DFT results

| Crystal | Space group | System | Method | Remark | Result |
|---|---|---|---|---|---|
| orthorhombic Mo$_2$CoB$_2$ | Immm, No. 71 | - | RPBE | not checked against measurements | squared Drude plasma frequency (ħω_p)² along a 15.2 eV²; squared Drude plasma frequency (ħω_p)² along b 19.8 eV²; (ħω_p,c)² 12.0 eV² |
| monoclinic InGaZnO$_4$ | P2/m, No. 10 | missing Ga atom (v$_{\mathrm{Ga}}$), cation-ordered structure, total magnetic moment 0 μB for q = -1 and 1 μB for q = -2, metastable configuration at q = -1 | r2SCAN | one charge is never the lowest (negative U); the same atoms are lower as another defect; a lower electronic state was found; less sure for a partly filled level; such values missed their lab check | emission linewidth at 0 K for electron capture by the -1 charge state 0.33 eV |
| added fluorine atom in amorphous MoN | - | average over simulation cells | r²SCAN on a learned potential's geometries | a learned potential made the glass; too high, as those sites weren't relaxed in DFT | median energy of its other sites above the most stable 2.81 eV |
| non-crystalline In–Ga–Zn oxide with [In]:[Ga]:[Zn] = 5:1:6 | - | O atom (bonded to 2 In, 1 Ga and 1 Zn at 1.89 to 2.44 Å), defect-free, melt-quenched sample 1 | HSE06 on r²SCAN geometries | such values missed their lab check; a learned potential made the glass | C_Q(¹⁷O) -3.02 MHz |
| reaction Ru(EtCp)2* → Ru(EtCp)* + (EtCp)* on Ru(0001) precovered with 10.1 H per nm² | - | surface cell area 1.59 nm² | rev-vdW-DF2 | this method missed its lab check on clean surfaces' barriers; the search may have missed a lower arrangement of the layer; DFT didn't follow the whole path | forward activation barrier from the adsorbed reactant 1.49 eV |
| substitutional N at the O site in amorphous Ga$_2$O$_3$ | - | at an O site with original Ga–O bond lengths of 1.79, 1.86 and 1.98 Å | HSE06 | a learned potential made the glass; not checked against measurements, and a related check on crystals missed; one site in one model | reaction energy E$_r$ for occupying the vacant O site from ½N$_2$ (charge state going from 0 to -1, electron chemical potential at the CBM, negative if downhill) -0.16 eV; reaction energy E$_r$ for occupying the vacant O site from ½N$_2$ (charge state going from +2 to -1, electron chemical potential at the CBM, negative if downhill) -2.85 eV |
| reaction NbCl$_5$(g) + SiH$_2$Cl$_2$(g) → Nb(SiHCl$_2$)Cl$_4$(g) + HCl(g) | - | - | ωB97X-D3(BJ) | - | ΔS$_{rxn}$ at 298 K and 1 bar -8.7 J/(mol K); change in zero-point energy on reaction -4.9 kJ/mol |
| CHF$_3$ adsorbed on the α-quartz SiO$_2$ (0001) surface (9.7 geminal silanols nm⁻²) | - | not dissociated, surface concentration 0.70E14 cm-2 | rev-vdW-DF2//r²SCAN+rVV10 | the same calculation in r2SCAN+rVV10 missed its lab check | E$_{slab}$+ads − E$_{slab}$ − E$_{ads}$,free -0.20 eV |
| the reaction Mo((CH3)3CN)2(N(CH3)2)2(g) + 6 AlH3(N(CH3)3)(g) → Mo(s) + 6 AlH2(N(CH3)2)(g) + 4 N(CH3)3(g) + 3 C2H6(g) | - | - | r²SCAN+rVV10//rev-vdW-DF2 | this method missed its lab check, putting depositions too far uphill | ΔE$_{el}$ for the reaction 1.17 eV; ΔG at 200 °C with each gas at 1 bar -3.37 eV; ΔG at 300 °C with each gas at 1 bar -4.30 eV; ΔG at 400 °C with each gas at 1 bar -5.21 eV |
| the gas-phase reaction La(NiPr2)3 → La(NHiPr)(NiPr2)2 + propene | - | - | PBE0-D3(BJ) | not checked against measurements | ΔH(298 K) of reaction 87.6 kJ/mol; entropy of reaction at 298 K and 1 bar 196 J/(mol K) |
| 4H-SiC | - | Si-site As adjacent to a missing C atom (As$_{\mathrm{Si}}$–v$_{\mathrm{C}}$), 4H polytype, -1 charge state, at the C site with 4 Si neighbors at 1.89 Å and the Si site with 4 C neighbors at 1.89–1.90 Å | r2SCAN | the vacancy's electrons may be shared out unevenly | average Bader charge of 2 C atoms 3.3 Å from the defect center -2.75 e; C Bader charge (one atom, 3.8 Å from the defect center) -2.72 e; Si Bader charge (one atom, 3.9 Å from the defect center) 2.74 e; average Bader charge of 2 C atoms 3.9 Å from the defect center -2.75 e |
| non-crystalline HfF$_4$ | - | reaction HfI* + F* + HI(g) → HfI2* + HF(g) at a top Hf atom (originally bonded to 6 F), 1.39 nm² surface cell | ωB97M-V//r²SCAN+rVV10 | not checked against measurements; one site of one small amorphous model | ΔE$_{uptake}$ of the ligand 0.43 eV |
| clean tungsten (110) surface | - | dimethylbis(methylcyclopentadienyl)hafnium adsorbed on a full inhibitor layer of aniline (bound by aniline → C6H6N* + ½ H2; 2.0 per nm²), less one molecule per cell,, 1.48 nm² supercell | rev-vdW-DF2//r²SCAN+rVV10 | not checked against measurements | adsorption energy for molecular (undissociated) adsorption, negative if favourable -0.97 eV |
| fluorinated cubic bixbyite In$_2$O$_3$(111) (initial bridging F density 3.4 nm⁻²) at an adsorbed HF coverage of 2.3 nm⁻² | - | 1.78 nm² surface cell | r²SCAN+rVV10 | a rebuilt layer, which a real surface needn't reach | pre-modification mean Bader charge of surface In that becomes bonded to 1 added F 1.95 e; mean Bader charge of surface In bonded to 1 added F, after modification 2.01 e; mean bond distance ⟨r⟩ before surface treatment for the surviving backbonds to F and O of a surface In atom to which the treatment attaches 1 new F 2.200 angstrom; mean bond length of the unbroken In–F and In–O backbonds after surface modification (surface In bound to 1 of the added F atoms) 2.204 angstrom |
| Rh(MeCp)(chd) adsorbed on Rh(211) | - | chd: 1,3-cyclohexadiene | r²SCAN+rVV10//rev-vdW-DF2 | the same calculation in rev-vdW-DF2 missed its lab check on binding energies; the slab's lower magnetic state isn't used | ΔG$_{ads}$ (harmonic approximation, 200 °C, 10 Pa) -2.31 eV; ΔG$_{ads}$ (harmonic approximation, 300 °C, 10 Pa) -2.00 eV; ΔG$_{ads}$ (harmonic approximation, 400 °C, 10 Pa) -1.70 eV |
| extra Zn atom in amorphous SiOₓ with x = 1.75 | - | net charge +2, mean of per-cell minimum-energy sites | r2SCAN | this method missed its lab check; the glass is a bond-switching model | d$_{NN}$ of Zn 1.94 angstrom |
| single N impurity on a subsurface Ni site 4.0 Å deep in ferromagnetic Ni(111) | - | N displaced from the lattice site after relaxation | BEEF-vdW on rescaled rev-vdW-DF2 geometries | the same calculation in rev-vdW-DF2 missed its lab check on pure metals | reaction energy for substituting N for Ni, consuming NH$_3$(g) and releasing 3/2 H$_2$(g) and ferromagnetic Ni(s) 2.87 eV |
| gaseous TiCl2(NH3) | - | name: amminedichlorotitanium | B2GP-PLYP-D3(BJ)//ωB97X-D3(BJ) | not checked against measurements; a ground state's spin is unsure | adiabatic electron affinity (EA_a) 0.43 eV; first VDE of the corresponding monoanion 0.48 eV |
| AlN (wurtzite), B content 16.7% of cation sites | - | (0001) film biaxially strained by 0%, one Al$_{40}$B$_8$N$_{48}$ SQS, P reversal in 48 f.u., lowest path found, path unconstrained | r²SCAN+rVV10 | not checked against measurements | polarisation switching barrier 81.6 meV per formula unit |
| α-Al$_2$O$_3$ | R$\bar{3}$c, No. 167 | Fe at an interstitial site (Fe$_{\mathrm{i}}$), charge -1, spin 1/2, about C1 symmetry, nucleus: Al with 4 O at 1.78 to 2.20 Å and 1 Fe at 2.14 Å, 2.14 Å from the atom with the most spin | PBEsol on HSE06 geometries | this charge is never the stable one | ²⁷Al nuclear quadrupole coupling constant (NQCC) -17.3 MHz; ∫(ρ↑ − ρ↓) dV over the atom's Voronoi cell -0.030 electrons |
| second transition state for hydrolysis of the Si–O bond in the SiO$_2$ cluster model Si(OSiH$_3$)$_2$Cl-OSiH$_3$ in water | - | 3 further explicit waters, in pure water, associative path; at this point: H transfer | ωB97M-V/SMD//B3LYP-D4 | - | Wiberg bond index of the Si–O bond to the leaving group 0.58; intrinsic atomic orbital (IAO) charge on the Si center 1.72 e; IAO-derived partial atomic charge on the O being displaced -1.02 e |
| reactant complex of the gas-phase abstraction Pt(CH3)2(cod) + H → Pt(CH2)(CH3)(cod) + H2 | - | doublet; cod: 1,5-cyclooctadiene | ωB97M-V//ωB97X-D3(BJ) | not checked against measurements | relative enthalpy ΔH at 298 K (isolated reactants taken as zero) -92.6 kJ/mol |
| bare CoSi$_2$(111) slab whose topmost trilayer is Si–Co–Si | - | C atom (bonded to H, 2 C and Mg; one of 3 alike) of intact adsorbed MgCp2, surface concentration Γ = 0.91 nm⁻² | PBEsol ΔSCF on r²SCAN+rVV10 geometries | its lab check passed, but had no case like this; partly dissociated, with a bond stretched by over 18% | C 1s core-level binding energy relative to E$_F$ (calibrated against one experimental peak) 284.63 eV |
| gas-phase dissociative electron attachment e⁻ + SnMe3(SiH3) → SnMe3⁻ + SiH3 | - | - | r²SCAN-D4//ωB97X-D3(BJ) | not checked against measurements | E$_{th}$ (thermochemical, 0 K) 1.15 eV |